| Formula | Space group | Method | Result |
|---|---|---|---|
| Ni<sub>2</sub>ZnO<sub>4</sub> | Fd-3m | LDA | density 6.240 g/cm³; mean distance to the nearest neighbour 1.918 Å; lattice constant a 8.069 Å; mean distance from Zn to its 4 nearest neighbours 1.935 Å |
| In<sub>12</sub>P<sub>6</sub>BiSb<sub>4</sub>As | Cm | GGA-PBEsol | density 5.472 g/cm³; mean distance to the nearest neighbour 2.613 Å; lattice constant a 14.55 Å; lattice constant b 13.09 Å; lattice constant c 7.555 Å; β of the conventional cell 99.99 ° |